DFT results

With DFT-r2SCAN, we obtain for an O atom (bonded to 2 In and 2 Ga; 2.65 Å from the defect) at an O vacancy with one H 4.3 Å away (charge -1; as H on metal; the missing O was bonded to 1 In and 2 Ga; the metals nearest to the vacant site are Ga at 1.6 Å, Ga at 1.7 Å, In at 1.8 Å, Ga at 2.7 Å and Ga at 4.2 Å) in amorphous In-Ga oxide (In:Ga = 1:1) (remark: such values missed their lab check; a learned potential made the glass; metals trap two of the electrons, and in HSE06 such forms are almost never as stable as charge +1) a ¹⁷O QCC (C_Q) of 2.37 MHz and a quadrupolar asymmetry of 0.64.
With r²SCAN with semicore states, we obtain for an O atom (bonded to 2 In and 1 Ga at 1.86 to 2.20 Å) in amorphous In-Ga-O with In:Ga = 3:1 (no defects, quench #7) (remark: such values missed their lab check; a learned potential made the glass) a ¹⁷O QCC (C_Q) of 5.47 MHz.
Calculations on an O atom (bonded to 1 In and 2 Ga at 1.82 to 2.27 Å) in amorphous In-Ga-Zn-O (In:Ga:Zn = 2:3:1) (no defects, quench #6) with LAK on r²SCAN geometries (remark: such values missed their lab check; a learned potential made the glass) yield a ¹⁷O QCC (C_Q) of -4.05 MHz.
Calculations on an O atom (bonded to 1 Ga and 2 Zn; 3.78 Å from the defect) at interstitial H (charge -1; as a hydroxyl; nearest metals Ga at 2.5 Å, Ga at 2.5 Å, Ga at 2.5 Å, Zn at 2.6 Å and Ga at 3.2 Å) in amorphous Ga-Zn-O with Ga:Zn = 5:1 with HSE06 on r²SCAN geometries (remark: such values missed their lab check; a learned potential made the glass; metals trap two of the electrons) yield a ¹⁷O QCC (C_Q) of 5.37 MHz.